First-principles data

Ge2Se3 (R-3m) | Boltzmann equation in r2SCAN+rVV10 | coherence fraction κC/(κP + κC) at 300 K from r2SCAN BTE calculations 4.28 % | mode-averaged phonon linewidth normalized by frequency at 300 K in r2SCAN with van der Waals corrections 2.5 %